DFT results

1. Ba4Hf3O10 [I4/mmm], holes: HSE06 + spin-orbit coupling Seebeck coefficient α for a doping density of 1e+18/cm³ at 300 K 751 μV K⁻¹, Seebeck coefficient α for a doping density of 1e+19/cm³ at 300 K 553 μV K⁻¹, Seebeck coefficient α for a doping density of 1e+20/cm³ at 300 K 357 μV K⁻¹, Seebeck coefficient α for a doping density of 1e+21/cm³ at 300 K 170 μV K⁻¹